## bare (111)-oriented copper surface, ordered monolayer of the phosphonic acid C8H19O3P (R-PO(OH)2 → RPO3H* + ½ H2, R = octyl), grafting density 3.64 molecules/nm², 1 per simulation cell
rev-vdW-DF2 results
remark: not checked against measurements
average reaction energy per adsorbate (uncoated surface and gas as reference, negative = favourable): -1.89 eV
SAM formation energy per area vs the unfunctionalized surface and gas-phase precursor (favorable when negative): -6.9 eV/nm²
WF of the uncoated surface: 5.07 eV

## surface-hydroxylated alpha-Al₂O₃(0001) with bridged OH groups at an areal density of 15.3 nm⁻², ordered monolayer of the silanetriol C2H8O3Si (O-H* + R-Si(OH)3 → O-Si(OH)2R* + H2O, R = ethyl), grafting density 5.11 molecules/nm², 1 per simulation cell
optB88-vdW on rev-vdW-DF2 geometries results
remark: not checked against measurements; the silanes aren't cross-linked
average reaction energy per adsorbate (uncoated surface and gas as reference, negative = favourable): -0.24 eV

## bare monoclinic HfO2(-111), ordered monolayer of the carboxylic acid C13H23F3O2 (R-COOH → RCOO* + H*, R = 12,12,12-trifluorododecyl, H* on a surface anion), 2.29 molecules per nm², 1 per cell
rev-vdW-DF2 results
remark: not checked against measurements
average reaction energy per adsorbate (uncoated surface and gas as reference, negative = favourable): -3.42 eV
SAM formation energy per area vs the unfunctionalized surface and gas-phase precursor (favorable when negative): -7.8 eV/nm²

## bare (110)-oriented molybdenum surface, ordered monolayer of the phosphonic acid C6H7O3P (R-PO(OH)2 → RPO3* + H2, R = phenyl), grafting density 4.77 molecules/nm², 2 per simulation cell
optB88-vdW on rev-vdW-DF2 geometries results
remark: not checked against measurements
average reaction energy per adsorbate (uncoated surface and gas as reference, negative = favourable): -3.52 eV